With rev-vdW-DF2, we obtain for an ordered monolayer of the amine C8H19N (R-NH2 → RNH2*, R = octyl) on bare (111)-oriented nickel surface (molecules packed at 4.81 per nm², 1 to a cell) (remark: not checked against measurements) an average reaction energy per adsorbate (uncoated surface and gas as reference, negative = favourable) of -1.43 eV, a monolayer formation energy per unit area from the uncoated surface and the gas (negative if favourable) of -6.9 eV/nm² and a work function of the bare surface of 5.36 eV.
Calculations on an ordered monolayer of the alcohol C10H5F17O (R-OH → RO* + ½ H2, R = 1H,1H,2H,2H-perfluorodecyl) on bare (111)-oriented copper surface (molecules packed at 3.04 per nm², 1 to a cell) with r²SCAN+rVV10 on rev-vdW-DF2 geometries (remark: not checked against measurements) yield an average reaction energy per adsorbate (uncoated surface and gas as reference, negative = favourable) of -1.28 eV and a work function of the bare surface of 4.94 eV.
Calculations on an ordered monolayer of the phosphonic acid C12H11O3P (R-PO(OH)2 → RPO3H* + H*, R = biphenyl-4-yl, H* on a surface anion) on clean wz-ZnO(10-10) surface (molecules packed at 2.98 per nm², 1 to a cell) with r²SCAN+rVV10 on rev-vdW-DF2 geometries (remark: not checked against measurements) yield an average reaction energy per adsorbate (uncoated surface and gas as reference, negative = favourable) of -4.08 eV.
Calculations on an ordered monolayer of the sulfonic acid C10H5F17O3S (R-SO3H → RSO3* + H*, R = 1H,1H,2H,2H-perfluorodecyl, H* on a surface anion) on bare GaN(10-10) (3.04 molecules per nm², 1 per cell) with optB88-vdW on rev-vdW-DF2 geometries (remark: not checked against measurements) yield an average reaction energy per adsorbate (uncoated surface and gas as reference, negative = favourable) of -5.12 eV.
Calculations on an ordered monolayer of the thiol C4H10S (R-SH → RS* + H*, R = butyl, H* on a surface anion) on bare tetragonal SrTiO3(001), SrO-ended (3.3 molecules per nm², 1 per cell) with optB88-vdW on rev-vdW-DF2 geometries (remark: not checked against measurements) yield an average reaction energy per adsorbate (uncoated surface and gas as reference, negative = favourable) of -1.78 eV.
With r²SCAN+rVV10 on rev-vdW-DF2 geometries, we obtain for an ordered monolayer of the thiol C6H6S (R-SH → RS* + ½ H2, R = phenyl) on bare (111)-oriented palladium surface (molecules packed at 3.81 per nm², 2 to a cell) (remark: not checked against measurements; r2SCAN+rVV10's magnetism here may be an artefact) an average reaction energy per adsorbate (uncoated surface and gas as reference, negative = favourable) of -2.08 eV and a work function of the bare surface of 5.33 eV.
Calculations on an ordered monolayer of the alkyne C8H6 (R-C≡CH → RCC* + ½ H2, R = phenyl) on bare (111)-oriented gold surface (molecules packed at 4.58 per nm², 2 to a cell) with BEEF-vdW on rev-vdW-DF2 geometries (remark: not checked against measurements; without the herringbone reconstruction) yield an average reaction energy per adsorbate (uncoated surface and gas as reference, negative = favourable) of 0.29 eV and a work function of the bare surface of 5.38 eV.
With r²SCAN+rVV10 on rev-vdW-DF2 geometries, we obtain for an ordered monolayer of the phosphonic acid C6H7O3P (R-PO(OH)2 → RPO3H* + H*, R = phenyl, H* on a surface anion) on clean AlN(10-10) surface (molecules packed at 4.32 per nm², 2 to a cell) (remark: not checked against measurements; protons moved, so the layer isn't quite the equation's product; the molecules pull a cation off the surface, and may etch it) an average reaction energy per adsorbate (uncoated surface and gas as reference, negative = favourable) of -6.26 eV.
Calculations on an ordered monolayer of the thiol C6HF5S (R-SH → RS* + ½ H2, R = pentafluorophenyl) on clean RuAl(110) surface (molecules packed at 3.99 per nm², 2 to a cell) with optB88-vdW on rev-vdW-DF2 geometries (remark: not checked against measurements; r2SCAN+rVV10's magnetism here may be an artefact; a packing with broken molecules is lower, so the layer may not last) yield an average reaction energy per adsorbate (uncoated surface and gas as reference, negative = favourable) of -2.30 eV.
With BEEF-vdW on rev-vdW-DF2 geometries, we obtain for an ordered monolayer of the phosphonic acid C18H39O3P (R-PO(OH)2 → RPO3* + H2, R = octadecyl) on bare (110)-oriented tantalum surface (molecules packed at 5.21 per nm², 2 to a cell) (remark: not checked against measurements) an average reaction energy per adsorbate (uncoated surface and gas as reference, negative = favourable) of -4.19 eV and a work function of the bare surface of 5.01 eV.
Calculations on an ordered monolayer of the carboxylic acid C12H24O2 (R-COOH → RCOO* + ½ H2, R = undecyl) on bare Rh(111) (4.02 molecules per nm², 1 per cell) with rev-vdW-DF2 (remark: not checked against measurements) yield an average reaction energy per adsorbate (uncoated surface and gas as reference, negative = favourable) of -1.70 eV, a monolayer formation energy per unit area from the uncoated surface and the gas (negative if favourable) of -6.8 eV/nm² and a work function of the bare surface of 5.47 eV.
With rev-vdW-DF2, we obtain for an ordered monolayer of the amine C8H19N (R-NH2 → RNH2*, R = octyl) on Ta-terminated (0001) face of θ-TaN (molecules packed at 4.48 per nm², 1 to a cell) (remark: not checked against measurements; the uncoated surface has a lower, rebuilt form) an average reaction energy per adsorbate (uncoated surface and gas as reference, negative = favourable) of -1.72 eV and a monolayer formation energy per unit area from the uncoated surface and the gas (negative if favourable) of -7.7 eV/nm².